Calculated properties

Al3Ta5 (Cmmm), Si_Al (next to 4 Al and 8 Ta), substituted fraction x = 1/12; DFT (r2SCAN); substitution energy -0.13 eV
Zr2Pd9Ga (P4/mmm), Hf substituting for Zr, 1 in 4; optB88-vdW (remark: doubtful: it includes the strain energy of another functional's geometry); substitution energy -0.28 eV
famatinite Cu3SbS4, Ru_Sb, substituted fraction x = 1/4; DFT (r2SCAN); substitution energy -0.15 eV
Ag2ZnSiS4 (Pc), Se substituting for S (site 2 of 4), 1 in 16; hybrid DFT (HSE06) (remark: doubtful: it includes the strain energy of another functional's geometry); substitution energy 0.22 eV
Ti2NbAl5 (I4/mmm), Zn substituting for Al (next to 8 Al and 4 Nb), 1 in 25; hybrid DFT (HSE06) (remark: doubtful: it includes the strain energy of another functional's geometry); substitution energy 0.09 eV
AlCu3Ag4 (P3m1), Zn_Al, substituted fraction x = 1/4; DFT (r2SCAN); substitution energy 0.01 eV
TiHf3S4Se4 (P-3m1), Br_S (site 2 of 2), substituted fraction x = 1/12; PET-MAD-S 1.6+D3(BJ) (machine-learned potential); substitution energy 0.13 eV
Pt2Al3 (P-3m1), Na substituting for Pt, 1 in 18; DFT (r2SCAN) (remark: doubtful); substitution energy 4.36 eV
Al2Zr3HfC2 (P3m1), N_C (next to 6 Zr), substituted fraction x = 1/8; hybrid DFT (HSE06) (remark: doubtful: it includes the strain energy of another functional's geometry); substitution energy -1.85 eV
NiCu3Ca2As4 (P-4m2), Fe_Cu (4-fold site), substituted fraction x = 1/12; SevenNet-0 (machine-learned potential); substitution energy 0.09 eV
Ti3ScMg2S8 (R-3m), As_S (next to 1 Mg and 3 Ti), substituted fraction x = 1/16; r²SCAN+SOC; substitution energy 1.66 eV
AuAgBa4O6 (Cmcm), Cl_O (site 3 of 3), substituted fraction x = 1/12; vdW-DF-cx (remark: doubtful: it includes the strain energy of another functional's geometry); substitution energy 1.46 eV